First-principles data

Rh(CH2CHCH)* → Rh* + CH2CHCH* on the Rh(111) surface
functional: harmonic transition-state theory on optB88-vdW//rev-vdW-DF2
remark: the same calculation in rev-vdW-DF2 missed its lab check on barriers
log10 of the forward rate coefficient in s⁻¹ at 200 °C: 7.0
log10 of the forward rate coefficient in s⁻¹ at 300 °C: 8.1
log10 of the forward rate coefficient in s⁻¹ at 400 °C: 8.8
lg(k_rev/s⁻¹) at 300 °C, site-normalised, unit coverages: 11.6